Computed values

Calculations on Li(110) on a La₂BiO₂(101) substrate with r2SCAN+rVV10 yield a work of separation of 1.65 J/m², a shortest distance across of 1.84 Å and a contact potential of 0.0561 eV. With r2SCAN+rVV10, we obtain for RbLaSe₂(101̄4) on a RbNdSe₂(101̄4) substrate a work of separation of 0.890 J/m², a shortest distance across of 3.00 Å and an interface dipole of -0.127 eV. With r2SCAN+rVV10, we obtain for PtTe(0001) on a MoB₂(011̄2) substrate a work of separation of 1.70 J/m², a shortest distance across of 2.39 Å and a contact potential of 0.589 eV. Calculations on BaO₂(110) on a RbSmO₂(101̄4) substrate with r2SCAN+rVV10 yield a work of separation of 0.560 J/m², a shortest distance across of 2.82 Å and an interface dipole of -0.144 eV. Calculations on Nb₃Se₄(101̄0) on a Cu(110) substrate with r2SCAN+rVV10 yield a work of separation of 1.79 J/m², a shortest distance across of 2.59 Å and a contact potential of -0.819 eV. Calculations on Ru(101̄0) on a NbRu(110) substrate, fit 2 with r2SCAN+rVV10 yield a work of separation of 5.61 J/m², a shortest distance across of 2.36 Å and a contact potential of 0.414 eV. Calculations on BaPdS₂(010) on a MoSe₂(0001) substrate with r2SCAN+rVV10 yield a work of separation of 0.435 J/m², a shortest distance across of 3.50 Å and an interface dipole of -0.844 eV. With r2SCAN+rVV10, we obtain for VNi₃(101) on a Ru(101̄0) substrate a work of separation of 5.63 J/m², a shortest distance across of 2.23 Å and a contact potential of -1.25 eV. Calculations on AlSb(100) on a SrS₂(112) substrate, fit 2 with r2SCAN+rVV10 yield a work of separation of 0.683 J/m², a shortest distance across of 2.35 Å and an interface dipole of 1.68 eV. Calculations on Sb(0001) on a ScS(100) substrate with r2SCAN+rVV10 yield a work of separation of 0.749 J/m², a shortest distance across of 3.03 Å and a contact potential of 1.55 eV. Calculations on ZrW₂(110) on a cubic GeTe(110) substrate with r2SCAN+rVV10 (remark: this method failed a lab check: work of separation) yield a work of separation of 3.05 J/m². Calculations on SrSn(010) on a monoclinic MoO₂(101̄) substrate with r2SCAN+rVV10 yield a work of separation of 1.58 J/m², a shortest distance across of 2.33 Å and a contact potential of -2.74 eV. With r2SCAN+rVV10, we obtain for LiI(100) on a SnO₂(100) substrate, fit 3 a work of separation of 0.501 J/m², a shortest distance across of 1.86 Å and an interface dipole of -0.662 eV. Calculations on SrPd₅(0001) on a Cu(100) substrate, fit 4 with r2SCAN+rVV10 yield a work of separation of 3.72 J/m², a shortest distance across of 2.44 Å and a contact potential of 0.529 eV. With r2SCAN+rVV10, we obtain for Cu₂GeSe₃(010) on a NaCl(110) substrate a work of separation of 0.521 J/m², a shortest distance across of 2.52 Å and an interface dipole of 1.29 eV. With r2SCAN+rVV10, we obtain for the W(110)–In₂O₃(110) (bixbyite type) interface (remark: this method failed a lab check: a work of adhesion's change between two substrates) a work of separation of 2.49 J/m², a work of adhesion (at most twice the metal's surface energy) of 2.49 J/m² and a contact angle of 111 degrees. With r2SCAN+rVV10, we obtain for In₂O₃(110) on a Dy₂O₃(110) substrate a work of separation of 3.01 J/m², a shortest distance across of 2.14 Å and an interface dipole of 1.56 eV. With r2SCAN+rVV10, we obtain for Pm-3m MgAg(100) on Cmce Ta3I7(001) (remark: this method failed a lab check: work of separation) a work of separation of 0.494 J/m². Calculations on R-3m RbLaS2(0001) on P63/mmc MoS2(0001) with r2SCAN+rVV10 yield a work of separation of 0.249 J/m², a shortest distance across of 3.41 Å and an interface dipole of -2.30 eV. With r2SCAN+rVV10, we obtain for Mg₃NF₃(100) on an AgIn₅Se₈(001) substrate a work of separation of 0.498 J/m², a shortest distance across of 2.25 Å and an interface dipole of -0.421 eV. With r2SCAN+rVV10, we obtain for FeAl₃Si₂(001) on a SnF₄(001) substrate (remark: this method failed a lab check: work of separation) a work of separation of 2.90 J/m². Calculations on Tb(0001) on an AlN(101̄0) substrate, fit 3 with r2SCAN+rVV10 (remark: this method failed a lab check: work of separation) yield a work of separation of 2.67 J/m². With r2SCAN+rVV10, we obtain for AlInP₂(100) [zincblende (110)] on a LiRhO₂(101̄4) substrate a work of separation of 2.21 J/m², a shortest distance across of 1.80 Å and an interface dipole of 0.820 eV. With r2SCAN+rVV10, we obtain for Pt(110) on a BiCuS₂(100) substrate, fit 3 (remark: this method failed a lab check: work of separation) a work of separation of 2.33 J/m². Calculations on I-42d CuGaTe2(110) on P213 FeSi(110) with r2SCAN+rVV10 yield a work of separation of 1.85 J/m², a shortest distance across of 2.38 Å and an interface dipole of -0.883 eV. Calculations on C2/m NbAs2(20-1) on I4/mmm Li2CN2(100) with r2SCAN+rVV10 (remark: this method failed a lab check: work of separation) yield a work of separation of 0.490 J/m². With r2SCAN+rVV10, we obtain for the Au(001)–HfO₂(110) (polar orthorhombic hafnia type) interface (remark: this method failed a lab check: a work of adhesion's change between two substrates) a work of separation of 1.14 J/m², a work of adhesion (at most twice the metal's surface energy) of 1.14 J/m² and a contact angle of 101 degrees. Calculations on the Li(110)–anti-rutile-type Ti₂N(101) interface with r2SCAN+rVV10 yield a work of separation of 2.02 J/m², a work of adhesion (at most twice the metal's surface energy) of 1.10 J/m², a contact angle of 0 degrees and a spacing of 1.75 Å. Calculations on the CuZn(110)–anti-anatase-type Mo₂N(101) interface with r2SCAN+rVV10 yield a work of separation of 2.69 J/m², a work of adhesion (at most twice the metal's surface energy) of 2.69 J/m², a contact angle of 48.0 degrees and a spacing of 1.72 Å. With r2SCAN+rVV10, we obtain for SrMg₂N₂(0001) on a Ge(111) substrate, fit 2 a work of separation of 1.13 J/m², a shortest distance across of 1.88 Å and an interface dipole of -1.93 eV. With r2SCAN+rVV10, we obtain for Mo₂C(010) on a W₂C(010) substrate, fit 3 a work of separation of 7.61 J/m², a shortest distance across of 2.10 Å and a contact potential of -0.325 eV. Calculations on tetragonal GeO₂(100) on a ScN(100) substrate with r2SCAN+rVV10 yield a work of separation of 0.667 J/m², a shortest distance across of 2.25 Å and an interface dipole of 2.39 eV.